Calculated properties

With RPBE ΔSCF on r2SCAN+rVV10 geometries, we obtain for a surface Ru atom (bonded to 6 Al and 4 Ru, and to O of the adsorbate; 0.1 Å above the adsorbate-free surface's top heavy atom) beside intact adsorbed N2O on pristine RuAl (110) facet (at a coverage of 1.00/nm²) (remark: its lab check passed, but had no case like this; at best metastable, as a reacted form is lower) a Ru 3d5/2 relative binding energy (substrate line set to zero) of 0.35 eV.